Calculated properties

DD-r2SCANH with spin-orbit coupling gives Zn15In2P12 [C2/c, No. 15] an excess of the least direct gap over the band gap by DD-r2SCANH of 0.00 eV.
DD-r2SCANH with spin-orbit coupling gives PbAlAsO6 [P312, No. 149] an excess of the least direct gap over the band gap by DD-r2SCANH of 0.11 eV.
DD-r2SCANH with spin-orbit coupling predicts that SiAs2S4 [C2, No. 5] has an excess of the least direct gap over the band gap by DD-r2SCANH of 0.24 eV.
DD-r2SCANH with spin-orbit coupling predicts that chalcopyrite ZnGeN2 has an excess of the least direct gap over the band gap by DD-r2SCANH of 0.00 eV.
DD-r2SCANH with spin-orbit coupling gives Zr3SiO8 [I-42m, No. 121] an excess of the least direct gap over the band gap by DD-r2SCANH of 0.19 eV.
DD-r2SCANH with spin-orbit coupling predicts that K4ZnO3 [Cc, No. 9] has an excess of the least direct gap over the band gap by DD-r2SCANH of 0.02 eV.
DD-r2SCANH with spin-orbit coupling predicts that wurtzite MgSe [P63mc] has an excess of the least direct gap over the band gap by DD-r2SCANH of 0.00 eV.
DD-r2SCANH with spin-orbit coupling predicts that δ-LaB3O6 has an excess of the least direct gap over the band gap by DD-r2SCANH of 0.00 eV.
DD-r2SCANH with spin-orbit coupling gives SrTe3O8 [P42/m, No. 84] an excess of the least direct gap over the band gap by DD-r2SCANH of 0.04 eV.
DD-r2SCANH with spin-orbit coupling predicts that LaYO2(O2) [Cm] has an excess of the least direct gap over the band gap by DD-r2SCANH of 0.04 eV.
DD-r2SCANH with spin-orbit coupling predicts that Ga3SiAsTeSe2 [P3m1] has an excess of the least direct gap over the band gap by DD-r2SCANH of 0.26 eV.
DD-r2SCANH with spin-orbit coupling predicts that InSi2P [P21/m, No. 11] has an excess of the least direct gap over the band gap by DD-r2SCANH of 0.02 eV.